DFT results

triclinic Ca₂Au₄SO₇ [#1] (intermediate pair) was studied in HISS (remark: doubtful: it includes the strain energy of another functional's geometry), where its interaction energy of the pair (negative for attraction) equals -0.205 eV.